Calculated properties

## WTi5Sb2 (#115)
PET-OMat-S (machine-learned potential) results
lowest optical-branch frequency at the BZ center (negative for an imaginary mode): 90.01 cm^-1

## Sr3La4O9 (R32), on the lattice of Ba3La4O9
DFT-PBEsol results
lowest optical-branch frequency at the BZ center (negative for an imaginary mode): -49.73 cm^-1
mean high-frequency relative permittivity: 4.113
n_∞ (orientational average): 2.028
Δn (n_e − n_o): -0.010

## Hg3Se2Te (#156)
Stillinger-Weber (force field) results
lowest optical-branch frequency at the BZ center (negative for an imaginary mode): 34.70 cm^-1

## ordered AlAs0.5Sb0.5 (#31), external pressure of 3 GPa
DFT-r2SCAN results
lowest optical-branch frequency at the BZ center (negative for an imaginary mode): 45.77 cm^-1
average κ_L at 300 K: 34.51 W/(m K)
mean κ_lat of the monoisotopic crystal at T = 300 K: 35.08 W/(m K)

## Zn4S3Te (P3m1)
Stillinger-Weber (force field) results
lowest optical-branch frequency at the BZ center (negative for an imaginary mode): 55.18 cm^-1

## LaCuO3 (R-3c), -1.5% biaxial strain in the (10-10) plane, other dimensions held
DFT-r2SCAN results
lowest optical-branch frequency at the BZ center (negative for an imaginary mode): 69.65 cm^-1

## Zn2HgAsI3 (Pm)
PET-OMAD-S (machine-learned potential) results
lowest optical-branch frequency at the BZ center (negative for an imaginary mode): 24.33 cm^-1

## VCdAgSO3 (#1)
DFT-PBEsol results
lowest optical-branch frequency at the BZ center (negative for an imaginary mode): 53.78 cm^-1

## ordered Mg0.4Zn0.6O (#8), cell parameters taken from Cd2Zn3O5
MACE-MPA-0 (machine-learned potential) results
lowest optical-branch frequency at the BZ center (negative for an imaginary mode): 99.40 cm^-1

## Ag2GeTe2O (#36)
DFT-PBEsol results
lowest optical-branch frequency at the BZ center (negative for an imaginary mode): 30.06 cm^-1

## Kr (#194), external pressure of 1 GPa
DFT (LDA) results
lowest optical-branch frequency at the BZ center (negative for an imaginary mode): 39.18 cm^-1

## palmierite-type V2Sr3O8, (10-10)-plane biaxial strain: +3%
DFT-PBEsol results
lowest optical-branch frequency at the BZ center (negative for an imaginary mode): -85.19 cm^-1
mean high-frequency relative permittivity: 3.853
n_∞ (orientational average): 1.963

## Ga2CaO4 (#11), cell parameters taken from CaAl2O4
DFT-r2SCAN results
lowest optical-branch frequency at the BZ center (negative for an imaginary mode): 150.4 cm^-1
mean high-frequency relative permittivity: 3.553
n_∞ (orientational average): 1.885
expt.: unstrained Ga2CaO4 (phase not stated): refractive index 1.778 (at 589 nm, greatest principal value)

## RuIrW2 (#139), cell parameters taken from W2IrCo
DFT-PBEsol results
lowest optical-branch frequency at the BZ center (negative for an imaginary mode): 151.4 cm^-1

## Ga2FeO4 (#164)
r2SCAN+rVV10 results
lowest optical-branch frequency at the BZ center (negative for an imaginary mode): 79.57 cm^-1

## SnCuPd2 (#139), (010)-plane biaxial strain: -4.5%
DFT-HSE06 results
lowest optical-branch frequency at the BZ center (negative for an imaginary mode): 100.7 cm^-1

## BN (#187), -3% [1-100] uniaxial strain
rev-vdW-DF2 results
lowest optical-branch frequency at the BZ center (negative for an imaginary mode): 43.83 cm^-1

## ScLuSi2O7 (#5)
DFT-PBEsol results
lowest optical-branch frequency at the BZ center (negative for an imaginary mode): 117.3 cm^-1
mean high-frequency relative permittivity: 3.475
n_∞ (orientational average): 1.864

## Ga2AlPSb2 (I-4m2)
PET-OMat-S (machine-learned potential) results
lowest optical-branch frequency at the BZ center (negative for an imaginary mode): 30.39 cm^-1

## Y6P3TeS2 (#12), under +2.25% shear between [100] and [010]
PET-OMAD-S (machine-learned potential) results
lowest optical-branch frequency at the BZ center (negative for an imaginary mode): 98.90 cm^-1

## AlBP2 (#115), (001)-plane biaxial strain: -1%
DFT-PBEsol results
lowest optical-branch frequency at the BZ center (negative for an imaginary mode): 175.7 cm^-1
average κ_L at 300 K: 92.42 W/(m K)
phonon thermal conductivity perpendicular to the c-axis at 300 K: 98.46 W/(m K)
lattice thermal conductivity κ_L along c at 300 K: 80.34 W/(m K)
mean κ_lat of the monoisotopic crystal at T = 300 K: 93.73 W/(m K)

## ordered CaSn0.5Ge0.5Te2 (#10)
SevenNet-l3i5 (machine-learned potential) results
lowest optical-branch frequency at the BZ center (negative for an imaginary mode): 36.61 cm^-1

## Ag2PdY3 (#123)
DFT-PBEsol results
lowest optical-branch frequency at the BZ center (negative for an imaginary mode): 59.83 cm^-1
phonon-limited basal-plane resistivity at 300 K: 19.91 μΩ-cm
ρ_ph(300 K) along c: 22.93 μΩ-cm
EPC constant λ: 0.438
conduction-electron mean free path at 300 K: 5.632 nm

## Ga3CuP2Te2 (#115)
DFT-r2SCAN results
lowest optical-branch frequency at the BZ center (negative for an imaginary mode): 51.27 cm^-1

## Au5LaF8 (#119)
DFT-PBEsol results
lowest optical-branch frequency at the BZ center (negative for an imaginary mode): -44.77 cm^-1

## CdSiN2 (#122), (001)-plane biaxial strain: -1.2%
PET-MAD-S 1.6+D3(BJ) (machine-learned potential) results
lowest optical-branch frequency at the BZ center (negative for an imaginary mode): 125.0 cm^-1

## L12 Fe3Ge, (001)-plane biaxial strain: -1.6%
DFT-r2SCAN results
lowest optical-branch frequency at the BZ center (negative for an imaginary mode): 191.1 cm^-1

## CGe2Si5 (#156)
DFT-PBEsol results
lowest optical-branch frequency at the BZ center (negative for an imaginary mode): 69.17 cm^-1

## 3R-NbS2, under biaxial strain of +1% in the (0001) plane, other dimensions fixed
optB88-vdW results
lowest optical-branch frequency at the BZ center (negative for an imaginary mode): 201.1 cm^-1

## MnGeN2 (P63/mmc), on the lattice of CoGeN2
PET-OMat-S (machine-learned potential) results
lowest optical-branch frequency at the BZ center (negative for an imaginary mode): 58.95 cm^-1

## Na3ScY2O6 (#12)
MACE-MPA-0 (machine-learned potential) results
lowest optical-branch frequency at the BZ center (negative for an imaginary mode): 112.8 cm^-1

## LaRhGa3 (I4mm)
DFT-HSE06 results
lowest optical-branch frequency at the BZ center (negative for an imaginary mode): 72.56 cm^-1